Relaxed structures from a DFT study of these cases:
- a Si dangling bond (backed by three C) with added O near the interface of nitrided SiO2 on the polar faces of 4H-SiC
- a Si dangling bond (backed by three C) near the interface of nitrided SiO2 on the polar faces of 4H-SiC

They can include metastable forms and reference structures, such as a clean host or a free molecule. Learned potentials proposed many of the starting structures, and made any amorphous part.

A periodic cell (C83H2N13O63Si122, charge -1), relaxed in HSE06:
283
Lattice="11.0972 0 0 -0.4268 11.089 0 -0.4669 -0.38 26.8402" pbc="T T T"
C 7.997 0.723 0.569
C 2.042 2.079 0.732
C 3.296 7.301 0.684
C 0.211 7.955 0.67
C 10.142 2.957 0.824
C 6.339 6.531 0.751
C 1.226 5.073 0.884
N 8.382 8.803 0.905
N 5.416 9.582 0.89
N 10.555 10.986 0.919
N 5.018 1.394 0.952
N 7.106 3.624 0.997
N 4.206 4.299 0.994
N 9.255 5.836 1.023
N 2.462 10.266 0.96
Si 9.742 1.151 1.333
Si 5.033 7.868 1.298
Si 2.002 8.563 1.332
Si 10.056 9.301 1.309
Si 7.114 10.025 1.279
Si 1.589 0.341 1.381
Si 6.692 1.92 1.381
Si 3.772 2.606 1.389
Si 0.778 3.349 1.45
Si 2.957 5.532 1.443
Si 8.053 7.09 1.414
Si 4.151 10.774 1.389
Si 8.786 4.151 1.458
Si 5.853 4.793 1.457
Si -0.152 6.263 1.476
C 9.697 1.151 3.231
C 5.004 7.789 3.209
C 2.004 8.511 3.231
C 10.139 9.253 3.219
C 7.142 10.047 3.201
C 1.591 0.396 3.265
C 6.724 1.874 3.264
C 3.726 2.608 3.278
C 0.759 3.35 3.311
C 8.844 4.104 3.319
C 5.869 4.845 3.319
C 2.895 5.581 3.308
C -0.109 6.305 3.326
C 7.988 7.072 3.287
C 4.155 10.75 3.268
Si 6.29 0.158 3.898
Si 3.299 0.886 3.91
Si 0.313 1.622 3.905
Si 8.421 2.37 3.912
Si 5.439 3.106 3.92
Si 2.466 3.846 3.932
Si 10.56 4.579 3.94
Si 7.57 5.345 3.94
Si 4.596 6.079 3.922
Si 1.602 6.803 3.919
Si 9.701 7.554 3.917
Si 6.711 8.314 3.874
Si 3.721 9.021 3.875
Si 0.736 9.754 3.884
Si 8.852 10.504 3.862
C 6.293 0.157 5.792
C 3.305 0.891 5.797
C 0.315 1.626 5.79
C 8.428 2.37 5.798
C 5.446 3.11 5.803
C 2.461 3.851 5.809
C 10.564 4.587 5.814
C 7.574 5.341 5.815
C 4.596 6.079 5.803
C 1.602 6.808 5.803
C 9.703 7.555 5.799
C 6.711 8.3 5.777
C 3.726 9.02 5.776
C 0.743 9.755 5.777
C 8.853 10.5 5.763
Si 1.596 0.39 6.412
Si 9.706 1.131 6.413
Si 6.724 1.88 6.434
Si 3.74 2.616 6.428
Si 0.749 3.353 6.428
Si 8.851 4.102 6.427
Si 5.87 4.839 6.437
Si 2.889 5.58 6.426
Si -0.113 6.322 6.424
Si 7.996 7.067 6.431
Si 5.01 7.801 6.424
Si 2.023 8.53 6.428
Si 10.134 9.277 6.42
Si 7.146 10.018 6.416
Si 4.157 10.746 6.42
C 1.601 0.39 8.287
C 9.708 1.13 8.288
C 6.728 1.886 8.319
C 3.745 2.619 8.3
C 0.749 3.357 8.302
C 8.849 4.108 8.294
C 5.87 4.836 8.319
C 2.893 5.579 8.296
C -0.115 6.327 8.294
C 8.003 7.061 8.318
C 5.011 7.796 8.307
C 2.023 8.531 8.317
C 10.138 9.282 8.306
C 7.147 10.016 8.302
C 4.159 10.747 8.307
Si -0.1 -0.082 8.946
Si 8.007 0.65 8.95
Si 5.018 1.387 8.945
Si 2.041 2.107 8.916
Si 10.112 2.863 8.905
Si 1.179 5.111 8.91
Si 6.291 6.564 8.948
Si 8.432 8.793 8.942
Si 5.44 9.514 8.946
Si 7.161 3.615 8.966
Si 4.163 4.344 8.953
Si 9.291 5.819 8.957
Si 3.305 7.296 8.955
Si 0.31 8.04 8.958
Si 2.448 10.257 8.953
C -0.093 -0.071 10.839
C 8.012 0.654 10.841
C 5.02 1.388 10.829
C 2.046 2.103 10.779
C 10.102 2.865 10.757
C 4.17 4.343 10.844
C 1.183 5.128 10.762
C 6.294 6.562 10.833
C 3.298 7.285 10.849
C 8.435 8.801 10.824
C 5.435 9.502 10.837
C 2.446 10.253 10.846
C 7.18 3.625 10.863
C 9.3 5.818 10.853
C 0.299 8.038 10.853
Si 0.735 3.378 11.243
Si 8.015 7.065 11.428
Si 1.607 0.41 11.507
Si 9.732 1.169 11.47
Si 6.728 1.898 11.457
Si 3.725 2.618 11.46
Si 8.913 4.1 11.54
Si 5.882 4.838 11.482
Si 2.866 5.549 11.489
Si -0.094 6.296 11.529
Si 5 7.768 11.48
Si 2.007 8.519 11.47
Si 10.14 9.304 11.47
Si 7.141 10.018 11.454
Si 4.162 10.748 11.45
C 0.69 3.423 12.969
C 6.718 1.907 13.321
C 3.719 2.618 13.346
C 8.011 7.083 13.272
C 2.004 8.512 13.338
C 7.123 10.021 13.341
C 4.161 10.734 13.329
C 9.749 1.194 13.367
C 5.906 4.845 13.378
C 2.851 5.502 13.403
C 4.977 7.739 13.393
C 10.129 9.337 13.36
C 1.611 0.413 13.46
C 8.947 4.107 13.505
C -0.094 6.3 13.451
Si 6.271 0.182 13.932
Si 0.408 1.861 13.909
Si 2.239 3.717 13.898
Si 9.704 7.6 13.939
Si 6.694 8.277 13.915
Si 3.705 9.012 13.909
Si 3.342 0.901 13.975
Si 8.44 2.395 13.977
Si 5.436 3.138 13.981
Si 7.645 5.367 13.952
Si 4.556 5.968 14.043
Si 1.61 6.76 14.03
Si 0.734 9.74 14.047
Si 8.825 10.569 13.954
Si -0.302 4.484 14.317
C 0.958 3.104 15.254
O 3.501 8.99 15.529
O 3.635 0.964 15.598
O 8.382 2.189 15.613
O 7.703 5.68 15.561
N 9.377 7.922 15.616
O 6.72 8.125 15.55
O 8.552 10.75 15.588
N 6.293 0.415 15.672
N 5.367 3.1 15.748
O 4.529 5.654 15.68
N 1.749 6.791 15.788
N 0.735 9.353 15.783
O -0.413 5.209 15.965
Si 7.928 7.194 16.13
Si 7.907 0.743 16.192
Si 2.164 8.409 16.241
Si 5.042 1.458 16.264
H 1.075 2.971 16.328
Si 4.97 4.479 16.724
Si -0.608 8.679 16.668
Si 0.583 6.074 16.893
O -0.083 7.42 17.537
O 6.034 5.172 17.747
O 7.855 7.124 17.724
O 7.864 0.793 17.777
O 3.873 3.888 17.819
O 2.584 8.413 17.782
O 4.848 1.478 17.879
O 9.947 9.598 17.881
O 1.033 5.506 18.427
Si 6.687 6.394 18.566
Si 3.913 2.529 18.707
O 2.413 1.948 18.884
O 5.605 7.551 18.898
O 0.065 0.714 18.957
Si 7.537 0.242 19.242
O 1.817 10.389 19.231
Si 2.306 8.849 19.286
O 5.873 10.277 19.288
Si 9.95 10.403 19.261
Si 1.584 0.747 19.532
O 8.43 10.553 19.703
Si 0.601 6.277 19.833
Si 5.304 8.84 19.82
O 7.406 5.822 19.881
O 1.264 7.777 19.914
O 10.075 6.104 20.014
O 7.396 1.572 20.147
O 3.714 8.886 20.078
O 4.51 2.666 20.201
O -0.448 9.827 20.646
Si 8.754 5.44 20.673
O 8.841 3.809 20.753
O 1.431 0.858 21.157
O 6.013 8.538 21.229
Si 7.859 2.632 21.28
O 1.142 5.667 21.277
Si 5.069 2.532 21.703
O 6.479 3.323 21.795
Si 0.188 10.717 21.858
O 5.416 1.017 22.192
O 8.553 6.006 22.172
O 7.634 10.387 22.179
O 8.582 1.833 22.495
Si 6.599 9.212 22.547
O 3.969 3.064 22.739
O 10.521 0.137 22.806
O 1.237 9.953 22.828
Si 1.271 5.777 22.883
Si 8.95 0.344 23.015
O 1.835 4.367 23.416
Si 7.741 6.538 23.44
O 2.316 6.904 23.401
O 7.37 8.091 23.36
O 5.416 9.842 23.441
Si 5.296 0.252 23.614
O 6.4 5.663 23.673
O -0.09 6.101 23.697
O 3.737 0.192 23.942
Si 3.158 3.663 23.984
Si 2.025 10.355 24.188
O 8.585 0.038 24.579
O 4.562 7.299 24.616
O 4.171 4.681 24.728
O 6.127 0.961 24.831
Si 5.276 5.854 24.806
O 8.654 6.499 24.755
Si 2.966 7.494 24.752
O 2.521 9.019 24.919
O 2.607 2.57 25.043
Si 10.149 6.05 25.068
O 1.517 0.141 25.165
O -0.056 2.157 25.236
O 8.287 2.395 25.375
Si 7.598 0.907 25.541
O 10.02 4.48 25.483
Si 1.426 1.668 25.698
Si 9.75 2.929 25.85
O 2.562 6.696 26.119
O -0.298 7.152 26.11
O 6.071 5.884 26.206
H 0.801 4.695 26.636
